Computed values

MnB2VO6 (R-3), +3.38% [11-20]/[1-100] shear strain by LAK => density of states N(E) averaged over approximately EF ± 0.2 eV 0.302 states/eV per atom, spin polarisation in the vicinity of the Fermi level 100 %, largest local spin magnetic moment μ_spin 4.213 μB
Al2La (Cmmm) by GGA-PBEsol => density of states N(E) averaged over approximately EF ± 0.2 eV 0.639 states/eV per atom
Al4NiPt2Co (I4mm) by LDA => density of states N(E) averaged over approximately EF ± 0.2 eV 0.509 states/eV per atom, largest local spin magnetic moment μ_spin 0.000 μB
Hg2AsF (R3m), external pressure of 2 GPa by GGA-PBEsol => density of states N(E) averaged over approximately EF ± 0.2 eV 0.219 states/eV per atom, mean Fermi speed 5.215 10⁵ m/s
half-Heusler BiPtDy by GGA-PBE (remark: doubtful: the result may have an error that comes from the set-up or the analysis) => density of states N(E) averaged over approximately EF ± 0.2 eV 2.690 states/eV per atom, mean Fermi speed 0.581 10⁵ m/s, spin polarisation in the vicinity of the Fermi level -91.27 %
Ru2FeSi (Fm-3m) by RPBE (remark: doubtful) => density of states N(E) averaged over approximately EF ± 0.2 eV 0.612 states/eV per atom
Ag2Na3 (P4/mmm), external pressure of 2 GPa by LDA => density of states N(E) averaged over approximately EF ± 0.2 eV 0.265 states/eV per atom
B2 AlNi, +1% [110] uniaxial strain by r2SCAN+rVV10 => density of states N(E) averaged over approximately EF ± 0.2 eV 0.416 states/eV per atom, mean Fermi speed 7.057 10⁵ m/s
AlTiSc2O6 (Fm-3m) by GGA-PBEsol (remark: doubtful) => density of states N(E) averaged over approximately EF ± 0.2 eV 0.428 states/eV per atom
Pt3Se4Te2 (C2/m), at 0.5 GPa by GGA-PBEsol (remark: doubtful) => density of states N(E) averaged over approximately EF ± 0.2 eV 0.307 states/eV per atom
Au4Li (R-3m), -1.5% biaxial strain in the (0001) plane, other dimensions held by GGA-PBE => density of states N(E) averaged over approximately EF ± 0.2 eV 0.273 states/eV per atom, total energy per atom referenced to zero strain 7.008 meV/atom, average of the two in-plane principal stresses (tension taken as positive) -4.207 GPa
WNbTiN3 (Imm2) by TPSS => density of states N(E) averaged over approximately EF ± 0.2 eV 0.487 states/eV per atom
CoNaCs2F6 (Fm-3m) by GGA-PBEsol (remark: doubtful: the average over energy may be far from the value at the Fermi level itself, and can even change the other way) => density of states N(E) averaged over approximately EF ± 0.2 eV 0.756 states/eV per atom
PbSi3C3Sn (P3m1) by LDA => density of states N(E) averaged over approximately EF ± 0.2 eV 0.218 states/eV per atom
SnHfS4 (Cmmm) by RPBE+SOC => density of states N(E) averaged over approximately EF ± 0.2 eV 0.066 states/eV per atom
Mo4Ta3Ti (Cmm2), +0.5% isotropic strain within the (010) plane by GGA-PBEsol => density of states N(E) averaged over approximately EF ± 0.2 eV 0.909 states/eV per atom, total energy per atom referenced to zero strain 0.624 meV/atom, average of the two in-plane principal stresses (tension taken as positive) 1.533 GPa